Task: estimate the ωB97X-D3(BJ) result for the vapor-phase conversion of W(CO)₅ into WH(SiHCl₂)(CO)₅ via SiH₂Cl₂ oxidative addition (remark: the bond is only partly broken in the product).
Answer: Hirshfeld charge on the W in the product -0.01 e

Q: What does ωB97X-D3(BJ) give for the gas-phase addition WOCl4 + CH3OH → W(CH3O)(OH)Cl4?
A: The Hirshfeld charge on the W in the product is 0.68 e.

Task: estimate the ωB97X-D3(BJ) result for the gas-phase addition pathway from WOCl₄ + NH₃ to W(NH₂)(OH)Cl₄.
Answer: Hirshfeld charge on the W in the product 0.65 e

Q: What does ωB97X-D3(BJ) give for the insertion channel of the gas-phase SiCl₂ + WCl₅ reaction leading to W(SiCl₃)Cl₄?
A: The Hirshfeld charge on the W in the product is 0.36 e and the Hirshfeld charge on the Si in the product is 0.24 e.

Task: estimate the ωB97X-D3(BJ) result for the gas-phase addition WOF4 + SiH2Cl2 → W(SiH2ClO)ClF4.
Answer: Hirshfeld charge on the W in the product 0.90 e and Hirshfeld charge on the Si in the product 0.43 e